First-principles data

Calculations on a Ga atom (bonded to 4 O; to 5 O without the defect; 2.30 Å from the defect) at an O vacancy (charge +2; the missing O was bonded to 2 Ga and 1 Zn; nearest metals Zn at 2.1 Å, Ga at 2.3 Å, Ga at 2.9 Å, Ga at 3.0 Å and Zn at 3.7 Å) in amorphous In-Ga-Zn oxide (In:Ga:Zn = 1:2:1) with HSE06 on r²SCAN geometries (remark: such values missed their lab check; a learned potential made the glass) yield a NQCC C_Q for Ga-71 of 20.3 MHz.

With PBEsol on HSE06 geometries, we obtain for the (Ga_Al–Y_Al) defect complex in alpha-aluminum oxide in R-3c, #167 (charge +1, spin 1/2, about C1 symmetry, nucleus: O with 4 Al at 1.87 to 2.02 Å, 2.43 Å from the atom with the most spin) an isotropic hyperfine parameter a for ¹⁷O of -11.4 MHz, a ¹⁷O anisotropic HFCC A_aniso (A∥ = A_iso + 2A_aniso) of -25.5 MHz, an eQV_zz/h at the ¹⁷O nucleus of -0.83 MHz and an atomic spin population (Voronoi partitioning) of 0.158 electrons.

With LAK on r²SCAN geometries, we obtain for a Ga atom (bonded to 4 O; 3.09 Å from the defect) at an O vacancy with one H 2.3 Å away (charge -1; as H on metal; the missing O was bonded to 1 In and 3 Ga; the metals nearest to the vacant site are Ga at 1.6 Å, Ga at 1.7 Å, Ga at 2.3 Å, In at 2.7 Å and Ga at 3.3 Å) in amorphous indium gallium oxide with an atomic In:Ga ratio of 1:2 (remark: such values missed their lab check; a learned potential made the glass; metals trap two of the electrons, and in HSE06 such forms are almost never as stable as charge +1) a NQCC C_Q for Ga-71 of 14.3 MHz.

With DFT (PBEsol), we obtain for In_Ir at the 1/2⟨110⟩ edge dislocation in iridium in Fm-3m, #225 (1/2⟨110⟩(111) slip system, dislocation line along ⟨112⟩, one defect every 9.4 Å along the dislocation) a distance between In and its closest neighboring atom at the core of 2.67 Å, a Löwdin atomic charge of In at the dislocation core of -0.72 e, a lowest-energy site to core center distance of 3.4 Å and an excess Voronoi cell volume at its preferred segregation site in the solute-free core of 8.3 %.

With r²SCAN+rVV10, we obtain for MgO(111) after fluorination, with 13.1 bridging F/nm², plus 2.2 HF/nm² adsorbed (surface unit cell of 0.92 nm²) (remark: from a provisional projection) an arithmetic mean of the H-F ICOHP over added H atoms bonded to 1 F of -9.34 eV and an average covalent bond order ICOBI between H and F for newly added H bonded to 1 F of 0.66.

With hybrid DFT (HSE06), we obtain for the (Si_Hf–V_Hf) defect complex in hafnon (hafnium orthosilicate) (lowest formation energy configuration for each q) (remark: the supercell may bias an open shell's anisotropy; not checked against measurements) an ε(0/-1) − E_VBM at ΔV/V = -1.5% (hydrostatic) of 1.266 eV, an ε(0/-1) − E_VBM at ΔV/V = +1.5% (hydrostatic) of 1.216 eV, a defect level E(0/-1) − Ev, (001) biaxial strain of -2% of 1.290 eV, a defect level E(0/-1) − Ev, (001) biaxial strain of +2% of 1.158 eV, a defect level E(0/-1) − Ev in the most stable orientation, uniaxially stressed along [100] to -1% strain of 1.259 eV and a defect level E(0/-1) − Ev in the most stable orientation, uniaxially stressed along [100] to +1% strain of 1.231 eV.

With rev-vdW-DF2, we obtain for an ordered monolayer of the sulfonic acid C10H5F17O3S (R-SO3H → RSO3* + H*, R = 1H,1H,2H,2H-perfluorodecyl, H* on a surface anion) on bare GaN(10-10) surface (2-molecule cell, 2.43 molecules/nm²) (remark: not checked against measurements) an average reaction energy per adsorbate (uncoated surface and gas as reference, negative = favourable) of -4.39 eV and a monolayer formation energy per unit area from the uncoated surface and the gas (negative if favourable) of -10.7 eV/nm².

With DFT (r2SCAN), we obtain for a F_i center in low quartz (silicon dioxide) (N↑ − N↓ equivalent to 1 μB at q = 0 and 0 μB at q = -1) (remark: this method missed its lab check) a (0/-) defect level above the top of the valence band of 1.30 eV and a (0/-) defect level below the bottom of the conduction band of 5.30 eV.

Calculations on Ti replacing Hf near the interface of an amorphous HfO2 layer on amorphous InGaZn4O7 (depth 0.7 Å in a-HfO2 from interface 1, CN(O) = 5, EF at the a-InGaZn4O7 VBM, chemical potentials from hcp Ti and hcp Hf) with DFT (r2SCAN) (remark: one site in one model; not checked against measurements) yield a formation energy (q = 0) of 0.87 eV.

With r²SCAN-D4//ωB97X-D3(BJ), we obtain for gaseous Cr(acac)3 (name: tris(acetylacetonato)chromium) (remark: not checked against measurements; a ground state's spin is unsure; this method's vertical and adiabatic electronic energies are in an impossible order, so at least one is poor) an IE_ad of 7.10 eV and an electron affinity E(optimized neutral) − E(optimized anion) of -0.01 eV.

Calculations on Ti(NMe2)4 adsorbed on fluorinated rutile TiO2(110), with 5.2 terminal F and 5.2 bridging F per nm² (intact molecule, surface coverage 0.87 nm^-2) with r²SCAN+rVV10 (remark: the gap nearly closes, so it's sensitive to the cell and method; the surface is metastable, as it has a lower form; at best metastable, as a reacted form is lower in r2SCAN+rVV10) yield a length of the shortest adsorbate-to-surface Ti-F bond of 2.12 Å and a largest Δd(Ti-N) on adsorption of 0.141 Å.

Calculations on Zr on Hf's site next to interstitial Li in monoclinic HfO2 in P21/c (charge +1, atom: Zr with 7 O at 2.06 to 2.25 Å, part of the defect) with DFT (r2SCAN) yield a net Bader charge on Zr in the ground state of 2.67 e.

Calculations on S on C's site next to interstitial H in C in Fd-3m (net spin 1 μB at charge 0 and 0 μB at charge -1) with HISS (remark: such barriers missed their lab check, and real ones can be far lower) yield a classical electron capture barrier at charge 0 from the configuration coordinate diagram of 0.03 eV and a Marcus barrier for electron capture in charge state 0 of 0.03 eV.

With transition-state theory on RPBE with r²SCAN+rVV10's prefactor, we obtain for a single Ru adatom on Ag(111) under 3% of biaxial compression (remark: not checked against measurements; only a scale, as the barrier is under 3 kT) a hopping rate per path in the easiest direction at 25 °C of 2.9e+11 s⁻¹, a hopping rate per path in the easiest direction at 100 °C of 4.1e+11 s⁻¹, a hopping rate per path in the easiest direction at 250 °C of 6.1e+11 s⁻¹ and a hopping rate per path in the easiest direction at 400 °C of 7.6e+11 s⁻¹.

Calculations on the reaction Ru(CH3CH)Cp(CO)2* → RuCp(CO)2* + CH3CH* on Ru(10-11) with harmonic transition-state theory on RPBE//rev-vdW-DF2 (remark: an adsorbate's ring lies on the surface, and has nearly left its metal; a lower path, on which other bonds change too, may exist) yield a log10(kf/s⁻¹) at 200 °C of 11.3, a log10(kf/s⁻¹) at 300 °C of 11.7 and a log10(kf/s⁻¹) at 400 °C of 11.9.

Calculations on vacancy-mediated migration of chromium in Ru2Al3 in I4/mmm, #139 (on the Ru sublattice, in a pair with one Ru vacancy) with DFT (r2SCAN) yield a Bader charge on Cr in the most stable configuration of -0.05 e, a m_Cr, lowest-energy state of 2.94 μB, a relaxation volume in the lowest-energy state of 0.4 Å³, a closest Cr-Al contact in the lowest-energy structure of 2.56 Å and a closest Cr-Ru contact in the lowest-energy structure of 2.81 Å.

With r²SCAN+rVV10, we obtain for the etch step *OH + *OH → *O + H2O(g) (H2O forming from OH and a neighbouring OH; once the site has reacted with 2 HCl) on bare (111) surface of cubic bixbyite In2O3 (1.78 nm² supercell) (remark: not checked against measurements; a better way to the gas may need less; the product is barely a minimum) an energy required to desorb the volatile reaction product of 1.35 eV.

Calculations on an In atom (bonded to 5 O; 3.29 Å from the defect) at an O vacancy holding two H (charge +2; as one H on metal and a hydroxyl; the missing O was bonded to 3 Ga; nearest metals Ga at 1.9 Å, Ga at 2.0 Å, Ga at 2.4 Å, In at 3.3 Å and Ga at 3.3 Å) in amorphous In-Ga oxide (In:Ga = 1:1) with HSE06 on r²SCAN geometries (remark: such values missed their lab check, which had only other elements; a learned potential made the glass) yield a ¹¹⁵In C_Q of 229 MHz.

Calculations on [GeF(OH)(H2O)2] in aqueous solution (seesaw geometry, singlet state) with B3LYP-D4/C-PCM with no outer waters yield a maximum harmonic frequency ω_max of 3824 cm^-1.

Calculations on interstitial Au in ferroelectric LiTaO3 in R3c with DFT (r2SCAN) (remark: the guest may have taken a host atom's site) yield a shortest Au–O separation, defect charge +5 of 2.01 Å, a shortest Au–O separation, defect charge +4 of 2.04 Å, a shortest Au–O separation, defect charge +2 of 2.05 Å and a shortest Au–O separation, defect charge +1 of 2.17 Å.

With r²SCAN+rVV10, we obtain for one NH3 molecule in GeS2 glass (TS geometry at one supercell's bottleneck, centred 2.23 Å from the nearest atom of the empty host, with a closest N–Ge contact of 2.23 Å) (remark: a learned potential made the glass; a lower path may be missing) a molecular Bader charge of 0.10 e, a longest molecular bond length of 1.029 Å, a greatest distance moved by any atom of the glass of 0.77 Å and a glass strain energy of 0.94 eV.

With RPBE//rev-vdW-DF2, we obtain for the reaction Hf(CH3)2Cp2(g) + 2 SiH2Cl2(g) → HfSi(s) + 2 CpH(g) + SiHCl3(g) + 1/2 C2H4(g) + CH4(g) + HCl(g) (remark: this method missed its lab check, putting depositions too far uphill) an electronic reaction energy ΔEr of 0.68 eV, a free energy of reaction, ΔGr, at 200 °C and a partial pressure of 1 bar for each gas of -0.85 eV, a free energy of reaction, ΔGr, at 300 °C and a partial pressure of 1 bar for each gas of -1.17 eV and a free energy of reaction, ΔGr, at 400 °C and a partial pressure of 1 bar for each gas of -1.49 eV.

Calculations on aqueous Si–O hydrolysis (cluster: Si(OH)3-OSi(OH)2F, model for: SiO2, reagent: H2O, assisting species: H3PO4) (plus 3 explicit H2O, etchant conc. 1 M, proceeding associatively) with PBE0-D3(BJ)/SMD//B3LYP-D4 (remark: this method missed its lab check) yield a Gibbs energy of activation at 25 °C taken as the largest increase from the reactants or any preceding minimum of 69.6 kJ/mol and a common logarithm of the transition-state theory (TST) rate per bond per second in 1 molar etchant at 25 °C of 0.6.

With LC-ωPBE-D3(BJ)/SMD//B3LYP-D4, we obtain for the aqueous oxidation of the Si-Si bond of Si(OH)-Si at a corner of a ten-atom cage cut from silicon and capped with H, as on a (111) face (a cluster model of silicon) by peracetic acid with HF (+3 explicit H2O, [etchant] = 1 mol/L, preassociated, alternative to the lowest path, single-step oxidation) (remark: this method missed its lab check) a Gibbs energy of activation at 25 °C taken as the largest increase from the reactants or any preceding minimum of 111.1 kJ/mol.